At the r²SCAN level, Ca2YSe3 [P-3m1] shows a calculated VBM–CBM gap of 0.00 eV.

According to r²SCAN, La12Ni6Zn [Im-3] has an enthalpy of formation of -0.23 eV atom⁻¹.

According to r2SCAN with the coupling to phonons, Hf5TaC4 [C2/m] has a Sommerfeld constant γ from r2SCAN of 18.27 mJ/(mol K²).

According to rev-vdW-DF2, ZrS3 [P21/m] has a density of 3.75 g cm⁻³ and an energy relative to competing phases of -102 meV/atom. Experiment gives it a density of 3.66 g/cm³ (monoclinic, 298 K).

At the r²SCAN level, SrRuSi2 [Cmcm] shows an enthalpy of formation of -0.50 eV atom⁻¹.

At the r²SCAN level, Mn5B6 [Cmmm] shows a net magnetization of 1.03 μB/atom.

According to r2SCANh, NaCuSe2 [P2_1/c] has a calculated min. direct gap of 1.28 eV, a density of 4.71 g cm⁻³ and an energy relative to competing phases of 27 meV/atom.

According to phonons at Γ and the response to a field (r2SCAN+rVV10), Ag2ZnSiTe4 [I-4] has a zero-frequency dielectric constant ε(0) given to AMSET of 11.1 and an effective polar optical phonon energy of 22 meV.

According to r²SCAN, Tl2Mn3S6 [C2/m] has a net magnetization of 1.00 μB/atom.

According to r²SCAN, ThWB4 [Cmmm] has an enthalpy of formation of -0.56 eV atom⁻¹.

According to the Boltzmann equation for a metal (r2SCAN, scaled by Ziman's formula, with PBEsol's spin-orbit correction), Ta2Co [I4/mcm] has a phonon-limited resistivity at 77 K from the Ziman formula (r2SCAN, including any spin-orbit correction) of 10.34 μΩ cm.

According to Boltzmann equation in r2SCAN, Mg2CdO3 [P-3m1] has a relative coherence contribution to the lattice thermal conductivity at 300 K (BTE, r2SCAN) of 3.73 %, a ratio of maximum to minimum directional lattice thermal conductivity at 300 K from the Boltzmann transport equation with the r2SCAN functional of 1.46, a minimum over directions of the lattice thermal conductivity κ_l at 300 K from r2SCAN Boltzmann transport of 7.99 W/m-K, a mean phonon Γ/ω at 300 K (r2SCAN BTE) of 1.88 %, an orientation-averaged phonon thermal conductivity at 300 K from r²SCAN Boltzmann transport calculations of 10.42 W/m-K and a direction-averaged κ_L (r2SCAN, 300 K, 20 nm grains) of 5.26 W/m-K.